First-principles data

## gaseous Hf(OEt), name: ethoxohafnium
PBE0-D3(BJ)//ωB97X-D3(BJ) results
remark: not checked against measurements
ionization energy without geometry relaxation: 6.20 eV
adiabatic ionization energy: 6.04 eV